First-principles data

Q: What does DFT-PBEsol give for Al2Ga5YO12 (R3, No. 146)?
A: The theoretical direct gap E_g,dir is 3.252 eV.

Task: estimate the DFT-PBE result for GeSi2N4 (P2_1/m, No. 11) (-0.5% uniaxial deformation along [001]).
Answer: mean atomic volume 11.3 Å³ per atom

Task: estimate the GW (G0W0 from PBE) result for w-BN.
Answer: theoretical E_g 6.82 eV
In the lab, BN (phase not stated) shows a band gap of 6.4 eV (300 K, indirect).

Task: estimate the DFT-r2SCAN result for GaIn2BiO6 (R3, No. 146).
Answer: incompressibility 169 GPa